DFT results

Calculations on Na2LuF6 (P1) with r2SCAN shifted to the HSE06 gap yield a long-wavelength refractive index of 1.73, a high-frequency dielectric constant ε∞ of 3.01, an index of refraction at 589 nm of 2.02, a Δn (long-wavelength limit) of 0.685, a birefringence at a wavelength of 589 nm of 1.249 and a direct-transition absorption onset at α = 1 × 10⁴ cm⁻¹ of 2.46 eV.
Calculations on BaMg2MnTe4 (Cmcm) with r2SCAN+rVV10 shifted to the HSE06 gap yield a long-wavelength refractive index of 2.75, a high-frequency dielectric constant ε∞ of 7.57, an index of refraction at 589 nm of 3.19, a Δn (long-wavelength limit) of 0.055, a birefringence at a wavelength of 589 nm of 0.087 and a direct-transition absorption onset at α = 1 × 10⁴ cm⁻¹ of 2.13 eV.
Calculations on Tl3Bi2PuTe6 (C2/m) with r2SCAN+rVV10 shifted to the HSE06 gap yield a long-wavelength refractive index of 3.81, a high-frequency dielectric constant ε∞ of 14.5, an index of refraction at 589 nm of 5.29, a Δn (long-wavelength limit) of 0.057, a birefringence at a wavelength of 589 nm of 0.326 and a direct-transition absorption onset at α = 1 × 10⁴ cm⁻¹ of 1.56 eV.
With r2SCAN shifted to the HSE06 gap, we obtain for RaMnH9 (P63/mmc) a long-wavelength refractive index of 1.92, a high-frequency dielectric constant ε∞ of 3.69, an index of refraction at 589 nm of 1.97, a Δn (long-wavelength limit) of 0.047, a birefringence at a wavelength of 589 nm of 0.052 and a Vd of 28.
With r2SCAN shifted to the HSE06 gap, we obtain for Cu2U3S7 (P63) a long-wavelength refractive index of 3.31, a high-frequency dielectric constant ε∞ of 10.9, an index of refraction at 589 nm of 3.29, a Δn (long-wavelength limit) of 0.237, a birefringence at a wavelength of 589 nm of 0.254 and a direct-transition absorption onset at α = 1 × 10⁴ cm⁻¹ of 1.37 eV.
With r2SCAN shifted to the HSE06 gap, we obtain for Y2Ag2Se3S (Cm) a long-wavelength refractive index of 2.70, a high-frequency dielectric constant ε∞ of 7.28, an index of refraction at 589 nm of 2.99, a Δn (long-wavelength limit) of 0.094, a birefringence at a wavelength of 589 nm of 0.068 and a direct-transition absorption onset at α = 1 × 10⁴ cm⁻¹ of 2.41 eV.
With r2SCAN+U+rVV10 shifted to the HSE06 gap, we obtain for K3NaFeCl6 (C2/c) a long-wavelength refractive index of 1.66, a high-frequency dielectric constant ε∞ of 2.74, an index of refraction at 589 nm of 1.68, a Δn (long-wavelength limit) of 0.010, a birefringence at a wavelength of 589 nm of 0.011 and a Vd of 43. Experimentally, K3NaFeCl6 (phase not stated) has a refractive index of 1.589. Experimentally, K3NaFeCl6 (rinneite, R-3c) has a size of the birefringence of 0.001 (single crystal, at 589 nm).
Calculations on TlICl (I4/mmm) with r2SCAN shifted to the HSE06 gap+SOC yield a long-wavelength refractive index of 2.29, a high-frequency dielectric constant ε∞ of 5.26, an index of refraction at 589 nm of 2.53, a Δn (long-wavelength limit) of 0.769, a birefringence at a wavelength of 589 nm of 1.115 and a direct-transition absorption onset at α = 1 × 10⁴ cm⁻¹ of 2.43 eV.
Calculations on Zn2GeSiN4 (I-4) with r2SCAN shifted to the HSE06 gap yield a long-wavelength refractive index of 2.17, a high-frequency dielectric constant ε∞ of 4.73, an index of refraction at 589 nm of 2.22, a Δn (long-wavelength limit) of 0.006, a birefringence at a wavelength of 589 nm of 0.005 and a Vd of 33.
With r2SCAN+U shifted to the HSE06 gap, we obtain for Cs2UCl4F2 (P-1) a long-wavelength refractive index of 1.63, a high-frequency dielectric constant ε∞ of 2.67, an index of refraction at 589 nm of 1.65, a Δn (long-wavelength limit) of 0.066, a birefringence at a wavelength of 589 nm of 0.073 and a Vd of 47.
With r2SCAN+U shifted to the HSE06 gap, we obtain for Cu2Mn(PO4)2 (P1) a long-wavelength refractive index of 1.86, a high-frequency dielectric constant ε∞ of 3.47, an index of refraction at 589 nm of 1.97, a Δn (long-wavelength limit) of 0.225, a birefringence at a wavelength of 589 nm of 0.361 and a Vd of 5.9.
Calculations on Cs2Ni2PdS4 (Fmmm) with r2SCAN+rVV10 shifted to the HSE06 gap yield a long-wavelength refractive index of 2.45, a high-frequency dielectric constant ε∞ of 5.99, an index of refraction at 589 nm of 2.70, a Δn (long-wavelength limit) of 0.206, a birefringence at a wavelength of 589 nm of 0.232 and a direct-transition absorption onset at α = 1 × 10⁴ cm⁻¹ of 2.56 eV.